First-principles data

At the GGA-PBEsol level, CuSnO₂ (space group P4/nmm) shows a volume per atom of 15.8 Å³/atom.